Computed values

## film of TmOI(001) (P4/nmm) on CuAlTe2(001) (I-42d)
r²SCAN+rVV10 results
work of separation: 0.122 J/m²
shortest distance across: 3.93 Å
interface dipole: -0.0661 eV

## rock salt-structured NbC(001) with a Ru(0001) overlayer
r²SCAN+rVV10 results
work of separation: 3.74 J/m²
work of adhesion (at most twice the metal's surface energy): 3.74 J/m²
contact angle: 81.2 degrees
spacing: 2.09 Å

## C2/m Pt3Si(11-1) on P-6m2 WC(11-20)
r²SCAN+rVV10 results
work of separation: 4.79 J/m²
shortest distance across: 2.12 Å
contact potential: 0.401 eV

## film of MoTe2(001) (P21/m) on NaHoS2(0001) (R-3m)
r²SCAN+rVV10 results
shortest distance across: 3.12 Å
interface dipole: 1.31 eV

## Bi2Se3(0001) (R-3m) on HfO2(111) (Fm-3m)
r²SCAN+rVV10 with HSE06 band edges results
valence offset (film less substrate): 1.93 eV
conduction offset (film less substrate): -3.28 eV

## MgHgSn2P4 [I-4]
r²SCAN, without spin-orbit coupling, averaged at 300 K, over all directions results
mean hole mass: 0.53 mₑ

## film of ZnCN2(110) (I-42d) on Ge(110) (Fd-3m)
r²SCAN+rVV10 results
work of separation: 0.755 J/m²
shortest distance across: 2.00 Å
interface dipole: 0.316 eV

## GeO2(110) (P42/mnm) on HfO2(100) (P42/nmc)
r²SCAN+rVV10 with HSE06 band edges results
valence offset (film less substrate): -0.223 eV
conduction offset (film less substrate): -2.78 eV

## film of Nd2O2Te(101) (I4/mmm) on CaS(100) (Fm-3m)
r²SCAN+rVV10 results
work of separation: 0.858 J/m²
shortest distance across: 2.37 Å
interface dipole: -0.947 eV

## film of Al(100) (Fm-3m) on CuGaO2(01-12) (R-3m)
r²SCAN+rVV10 results
remark: this method failed a lab check: work of separation
work of separation: 1.30 J/m²

## film of MoB2(10-11) (R-3m) on InBi(001) (P4/nmm)
r²SCAN+rVV10 results
work of separation: 2.10 J/m²
shortest distance across: 2.37 Å
contact potential: 0.000689 eV

## P63mc ZnO(10-10) on I4/mmm Ca2ZnN2(001), fit 2
r²SCAN+rVV10 with HSE06 band edges results
valence offset (film less substrate): -2.41 eV
conduction offset (film less substrate): -1.49 eV

## P4/nmm CuMnAs(100) on P-3m1 SrZn2As2(0001)
r²SCAN+rVV10 results
shortest distance across: 2.53 Å
interface dipole: 0.169 eV

## Ba0.5Pb0.5Hf0.5Ti0.5O3/BaHf0.5Sn0.5O3 interface on Ba0.5Pb0.5Hf0.5Ti0.5O3(001)
a dielectric-dependent hybrid+SOC results
hole barrier from the first layer into the second: 0.980 eV
computed first layer's gap: 3.59 eV
computed second layer's gap: 6.88 eV

## CaCd2As2(0001) (P-3m1) on PbSe(111) (Fm-3m)
r²SCAN+rVV10 with HSE06 band edges results
valence offset (film less substrate): 0.402 eV
conduction offset (film less substrate): 0.997 eV

## 4H-SiC channel with an a-Al2Ti2O7 dielectric
dielectric-dependent PBE0 results
remark: a learned potential made the glass
computed insulator gap: 5.57 eV

## SrCuAs(10-10) (P63/mmc) on InAs(100) (F-43m)
r²SCAN+rVV10 with HSE06 band edges results
valence offset (film less substrate): 0.531 eV
conduction offset (film less substrate): 0.765 eV

## film of LaMg(111) (Pm-3m) on TiSi2(010) (Fddd)
r²SCAN+rVV10 results
work of separation: 2.52 J/m²
shortest distance across: 2.63 Å
contact potential: -1.89 eV

## Fdd2 Y3Ge5(011) on I-42d ZnSnP2(100)
r²SCAN+rVV10 results
remark: this method failed a lab check: work of separation
work of separation: 1.21 J/m²

## SrZrO3/BaZrO3 interface on SrZrO3(001)
a dielectric-dependent hybrid+SOC results
remark: this method failed a lab check: barrier for electrons
electron barrier from the first layer into the second: -0.523 eV

## Fd-3m NdPt2(111) on P-3m1 HfTe2(0001)
r²SCAN+rVV10 results
work of separation: 1.40 J/m²
shortest distance across: 2.57 Å
contact potential: -0.684 eV

## P21/c PrCuS2(110) on I-42d CuAlTe2(103)
r²SCAN+rVV10 results
work of separation: 0.559 J/m²
shortest distance across: 2.27 Å
interface dipole: -0.769 eV

## F-43m ZnS(110) on R-3m Sb2Te3(0001)
r²SCAN+rVV10 results
work of separation: 0.265 J/m²
shortest distance across: 3.40 Å
interface dipole: 0.217 eV

## Gd2O3(110) (Ia-3) on YScO3(100) (Pnma)
r²SCAN+rVV10 with HSE06 band edges results
remark: 4f levels left out
valence offset (film less substrate): 0.463 eV
conduction offset (film less substrate): -0.449 eV

## film of Y2SiO5(10-1) (C2/c) on SrBr2(100) (P4/n)
r²SCAN+rVV10 results
work of separation: 1.11 J/m²
shortest distance across: 2.41 Å
interface dipole: -1.21 eV

## TbMg(110) (Pm-3m) contact to Si2N2O(110) (Cmc21)
r²SCAN+rVV10 with HSE06 band edges results
remark: this method failed a lab check: a barrier's change between two metals on one substrate; 4f levels left out
electron barrier: 2.61 eV
hole barrier: 4.04 eV

## film of VH2(111) (Fm-3m) on GaAs(111)B (F-43m)
r²SCAN+rVV10 results
shortest distance across: 2.15 Å
interface dipole: -1.16 eV

## InAs(110) (F-43m) on MgB7(001) (Imma), coincidence cell 2
r²SCAN+rVV10 with HSE06 band edges results
valence offset (film less substrate): 0.617 eV
conduction offset (film less substrate): -1.25 eV

## C-terminated tungsten carbide-structured WC(0001) with a Cr(110) overlayer
r²SCAN+rVV10 results
work of separation: 7.33 J/m²
work of adhesion (at most twice the metal's surface energy): 6.27 J/m²
contact angle: 0 degrees
spacing: 1.29 Å

## AuRh deposited on a-HfO2
r²SCAN with HSE06 band edges results
remark: a learned potential made the glass; doubtful
hole barrier: 3.04 eV

## P4/nmm LiOH(001) on P42/mnm Bi2MgO6(100)
r²SCAN+rVV10 results
work of separation: 0.325 J/m²
shortest distance across: 1.86 Å
interface dipole: -2.31 eV

## Al0.3125Ga0.6875N/AlN on Al0.4375Ga0.5625N(0001)
HSE06+SOC results
remark: this method failed a lab check: barrier for holes
hole barrier from the first layer into the second: 0.400 eV